r2SCAN meta-GGA run on Sc2Mg2Ru (space group I4/mmm) finished: mean formation energy of a set of vacancies = 1.72 eV
r2SCAN meta-GGA run on W2GaC (space group P6_3/mmc) finished: shear modulus = 99 GPa, Young's modulus (Y) = 259 GPa
DFT (PBEsol) run on Y7TaPd40Sn8 (space group I4/mmm) finished: V/N = 17.4 Å³ per atom
r2SCAN meta-GGA run on CaPd4Ge2 (space group P42/mnm) finished: shear modulus = 39 GPa, Young's modulus (Y) = 107 GPa
the study of a defect (r²SCAN, against HSE06's band edges) run on anatase TiO2 (space group I41/amd), interstitial F finished: energy of formation of the defect with the Fermi energy at the gap centre, in the growth limit that favours it = 2.04 eV, ΔEf of the interstitial (EF at mid-gap, μ of the pure element) = -0.65 eV
rev-vdW-DF2 run on CsNaSn (space group P-3m1), species: O2 finished: exothermicity of the O2 uptake reaction = 7.87 eV per molecule, first-step O2 uptake by mass = 2.9 %
r2SCAN meta-GGA run on (0 0 1)-oriented CaNiAl4 surface (space group Pmma) finished: adsorption energy of the undissociated NH3 molecule with the r²SCAN meta-GGA = -0.82 eV
r2SCAN meta-GGA run on (2 0 -1)-oriented Hf2Ni4Cu3 surface (space group C2/m), NM calculation finished: surface energy = 2.06 J m⁻²
r2SCAN meta-GGA run on Ho5Pt2Te2 (space group Cmce) (remark: 4f moments left out) finished: magnetic moment per atom = 0.00 μ_B/atom
r2SCAN meta-GGA run on PbSn3O5 (space group P2_1) finished: V/N = 16.7 Å³ per atom
r2SCAN meta-GGA run on Zr3Tc2Al (space group P4/mmm) finished: shear modulus = 71 GPa, Young's modulus (Y) = 184 GPa
r2SCAN meta-GGA run on Mg11Zn24SnO36 (space group Fmm2), (100) surface finished: surface energy = 1.07 J m⁻²
r2SCAN meta-GGA run on (1 1 0)-oriented Zr5Al3 surface (space group I4/mcm) finished: surface energy = 1.81 J m⁻²
r2SCAN meta-GGA run on Nb4CuSi (space group P4/mcc), (100) surface finished: E_vac − EF = 4.08 eV
r²SCAN, of the electrons alone, at long wavelengths run on cubic antiperovskite Mg3AsN finished: index of refraction = 2.930, refractive index anisotropy (Δn) = 0.000
r²SCAN+rVV10 run on (0001)-oriented Be surface (space group P6_3/mmc) finished: E_vac − EF = 5.42 eV; vs observed: work function = 5.1 eV (single crystal, (0001) face, photoelectric)
r²SCAN, against HSE06's band edges run on Sr2Sc2O5 (space group C2/m), K-for-Sr substitution (KSr) finished: acceptor level above the VBM = 1.21 eV, depth of the deepest CTL from the closest band edge = 1.21 eV
r2SCAN meta-GGA run on (0 0 1)-oriented Rh2CdSi surface (space group P4/mmm) finished: surface energy = 1.43 J m⁻²
r²SCAN+rVV10 run on (1 0 -1)-oriented Ag3Sb4Te8 surface (space group P2/m) (remark: perhaps lowered by a distortion) finished: surface energy = 0.14 J m⁻²
r2SCAN meta-GGA run on Tb2Er3Si4 (space group P21/c) (remark: 4f moments left out; the magnetic order is undecided) finished: magnetic moment per atom = 0.09 μ_B/atom
r²SCAN+rVV10 run on Ca15Bi32SnO64 (space group C2/m) finished: V/N = 17.0 Å³ per atom
r2SCAN meta-GGA run on CoNi7Si8 (space group P-1), (1-11) surface, no spin finished: E_vac − EF = 4.74 eV
r2SCAN meta-GGA run on Mg5HfPt6 (space group Cmmm) finished: magnetic moment per atom = 0.00 μ_B/atom
r²SCAN+U run on alpha-Sr2Cu(BO3)2 finished: density ρ = 4.36 g/cm³, energy relative to the most stable decomposition products = -10 meV atom⁻¹